Computed values

When Cu2BS3 [Cmc21] is calculated with r2SCAN meta-GGA, the mean Bader basin volume (Cu) is 12.5 Å³, the mean Bader basin volume (B) is 4.1 Å³ and the mean Bader basin volume (S) is 20.7 Å³.

We ran r2SCAN+rVV10 on Tl2TeI2Cl4 [I4/m] and found that its mean Bader basin volume (Tl) is 31.7 Å³, its mean Bader basin volume (Te) is 18.7 Å³, its mean Bader basin volume (I) is 42.5 Å³ and its mean Bader basin volume (Cl) is 30.2 Å³.

When As1 La1 Rh2 [Cmcm] is calculated with r2SCAN meta-GGA, the mean Bader basin volume (La) is 20.7 Å³, the mean Bader basin volume (Rh) is 19.9 Å³ and the mean Bader basin volume (As) is 17.2 Å³.

When tin monoxide [I4/m] is calculated with r2SCAN+rVV10, the mean Bader basin volume (Sn) is 27.0 Å³ and the mean Bader basin volume (O) is 15.6 Å³.

When Mg12 Sc1 Y3 [P4/mmm] is calculated with r2SCAN meta-GGA, the mean Bader basin volume (Y) is 23.0 Å³, the mean Bader basin volume (Sc) is 18.9 Å³ and the mean Bader basin volume (Mg) is 25.6 Å³.

When Ta2NbIn [P4/mmm] is calculated with r2SCAN meta-GGA, the mean Bader basin volume (Ta) is 18.6 Å³, the mean Bader basin volume (Nb) is 16.6 Å³ and the mean Bader basin volume (In) is 21.2 Å³.

When Ba1 Co2 F8 Zn1 [P-1] is calculated with r2SCAN+U, the mean Bader basin volume (Ba) is 24.9 Å³, the mean Bader basin volume (Zn) is 8.8 Å³, the mean Bader basin volume (Co) is 11.2 Å³ and the mean Bader basin volume (F) is 14.3 Å³.

We ran r2SCAN+rVV10 on Cl8 In1 Sn2 Tl1 [P-1] and found that its mean Bader basin volume (Tl) is 30.6 Å³, its mean Bader basin volume (In) is 13.7 Å³, its mean Bader basin volume (Sn) is 23.8 Å³ and its mean Bader basin volume (Cl) is 29.2 Å³.

When Ca3 S4 Sn1 [P4/mmm] is calculated with r2SCAN meta-GGA, the mean Bader basin volume (Ca) is 13.5 Å³, the mean Bader basin volume (Sn) is 21.8 Å³ and the mean Bader basin volume (S) is 31.6 Å³.

When Ca3 Cu2 F2 O4 [I4/mmm] is calculated with r2SCAN+U, the mean Bader basin volume (Ca) is 11.9 Å³, the mean Bader basin volume (Cu) is 9.8 Å³, the mean Bader basin volume (O) is 12.1 Å³ and the mean Bader basin volume (F) is 16.1 Å³.

We ran r2SCAN+rVV10 on Se6 Tl3 U2 Y1 [C2/m] and found that its mean Bader basin volume (Tl) is 31.1 Å³, its mean Bader basin volume (Y) is 15.6 Å³, its mean Bader basin volume (U) is 22.5 Å³ and its mean Bader basin volume (Se) is 33.6 Å³.

We ran r2SCAN meta-GGA on Al1 Fe1 La2 [Cm] and found that its mean Bader basin volume (La) is 34.5 Å³, its mean Bader basin volume (Fe) is 25.4 Å³ and its mean Bader basin volume (Al) is 17.4 Å³.

When Al2 Ba1 [Imma] is calculated with r2SCAN meta-GGA, the mean Bader basin volume (Ba) is 28.0 Å³ and the mean Bader basin volume (Al) is 26.8 Å³.

We ran r2SCAN+rVV10 on Ba(SCN)Cl·H2O [Pnma] and found that its mean Bader basin volume (Ba) is 25.4 Å³, its mean Bader basin volume (C) is 11.1 Å³, its mean Bader basin volume (O) is 18.0 Å³, its mean Bader basin volume (N) is 18.3 Å³, its mean Bader basin volume (H) is 2.3 Å³ and its mean Bader basin volume (S) is 28.3 Å³.

When Mg1 Mn1 O5 P1 [Cc] is calculated with r2SCAN+U, the mean Bader basin volume (Mg) is 5.2 Å³, the mean Bader basin volume (Mn) is 8.0 Å³, the mean Bader basin volume (P) is 2.8 Å³ and the mean Bader basin volume (O) is 14.2 Å³.

When C20H26Cl4F2N8P4 [P-1] is calculated with r2SCAN+rVV10, the mean Bader basin volume (C) is 9.5 Å³, the mean Bader basin volume (H) is 6.5 Å³, the mean Bader basin volume (P) is 4.0 Å³, the mean Bader basin volume (N) is 15.3 Å³, the mean Bader basin volume (Cl) is 31.7 Å³ and the mean Bader basin volume (F) is 16.1 Å³.

We ran r2SCAN meta-GGA on LaYZnGa [F-43m] and found that its mean Bader basin volume (La) is 24.4 Å³, its mean Bader basin volume (Y) is 18.3 Å³, its mean Bader basin volume (Zn) is 26.0 Å³ and its mean Bader basin volume (Ga) is 30.5 Å³.

When Ag2 Cs1 O4 V1 [I-42m] is calculated with r2SCAN meta-GGA, the mean Bader basin volume (Cs) is 28.4 Å³, the mean Bader basin volume (Ag) is 20.1 Å³, the mean Bader basin volume (V) is 7.6 Å³ and the mean Bader basin volume (O) is 14.4 Å³.

We ran r2SCAN meta-GGA on Cs2TiPo3O12 [R-3m] and found that its mean Bader basin volume (Cs) is 36.3 Å³, its mean Bader basin volume (Ti) is 6.8 Å³, its mean Bader basin volume (Po) is 11.9 Å³ and its mean Bader basin volume (O) is 15.1 Å³.

When K2TiSe3 [C2/c] is calculated with r2SCAN+rVV10, the mean Bader basin volume (K) is 22.4 Å³, the mean Bader basin volume (Ti) is 10.5 Å³ and the mean Bader basin volume (Se) is 40.1 Å³.

When Ba2Ru2Ge2N [C2/m] is calculated with r2SCAN meta-GGA, the mean Bader basin volume (Ba) is 26.7 Å³, the mean Bader basin volume (Ru) is 20.6 Å³, the mean Bader basin volume (Ge) is 24.9 Å³ and the mean Bader basin volume (N) is 13.2 Å³.

When C12H13ClN2O [Pmn2_1] is calculated with r2SCAN+rVV10, the mean Bader basin volume (C) is 10.2 Å³, the mean Bader basin volume (H) is 6.0 Å³, the mean Bader basin volume (O) is 17.5 Å³, the mean Bader basin volume (N) is 12.5 Å³ and the mean Bader basin volume (Cl) is 34.4 Å³.

We ran r2SCAN meta-GGA on As4 Hf1 Ni2 Pd2 Ti2 [Pm] and found that its mean Bader basin volume (Hf) is 13.4 Å³, its mean Bader basin volume (Ti) is 10.5 Å³, its mean Bader basin volume (Ni) is 13.0 Å³, its mean Bader basin volume (Pd) is 17.4 Å³ and its mean Bader basin volume (As) is 20.2 Å³.

When KCeS2 [R-3m] is calculated with r2SCAN+rVV10, the mean Bader basin volume (K) is 21.2 Å³, the mean Bader basin volume (Ce) is 20.6 Å³ and the mean Bader basin volume (S) is 34.9 Å³.

We ran r2SCAN meta-GGA on O2 Rb1 Sb1 [C2/c] and found that its mean Bader basin volume (Rb) is 26.5 Å³, its mean Bader basin volume (Sb) is 24.5 Å³ and its mean Bader basin volume (O) is 16.7 Å³.

When Mn1 Pd2 Si1 [Cmcm] is calculated with r2SCAN meta-GGA, the mean Bader basin volume (Pd) is 17.6 Å³, the mean Bader basin volume (Mn) is 11.7 Å³ and the mean Bader basin volume (Si) is 11.7 Å³.

We ran r2SCAN+rVV10 on Ba1 Ge1 Se3 [C2/m] and found that its mean Bader basin volume (Ba) is 28.6 Å³, its mean Bader basin volume (Ge) is 15.2 Å³ and its mean Bader basin volume (Se) is 34.1 Å³.

When Cs1 I6 K2 La1 [R3] is calculated with r2SCAN+rVV10, the mean Bader basin volume (Cs) is 41.3 Å³, the mean Bader basin volume (K) is 23.0 Å³, the mean Bader basin volume (La) is 23.5 Å³ and the mean Bader basin volume (I) is 59.7 Å³.

When H5 La1 Mg1 [Cmcm] is calculated with r2SCAN meta-GGA, the mean Bader basin volume (La) is 20.0 Å³, the mean Bader basin volume (Mg) is 5.2 Å³ and the mean Bader basin volume (H) is 8.8 Å³.

We ran r2SCAN meta-GGA on Ca2 Pd1 Pt4 Sb3 [P-4m2] and found that its mean Bader basin volume (Ca) is 14.4 Å³, its mean Bader basin volume (Pd) is 19.5 Å³, its mean Bader basin volume (Pt) is 24.9 Å³ and its mean Bader basin volume (Sb) is 22.1 Å³.

When Ag1 Au4 Mg1 [C2/m] is calculated with r2SCAN meta-GGA, the mean Bader basin volume (Mg) is 5.7 Å³, the mean Bader basin volume (Ag) is 16.5 Å³ and the mean Bader basin volume (Au) is 20.5 Å³.

We ran r2SCAN+U on Cr1 Cu2 Mn3 O24 P6 [P1] and found that its mean Bader basin volume (Cu) is 10.4 Å³, its mean Bader basin volume (Mn) is 6.9 Å³, its mean Bader basin volume (Cr) is 7.5 Å³, its mean Bader basin volume (P) is 2.8 Å³ and its mean Bader basin volume (O) is 14.5 Å³.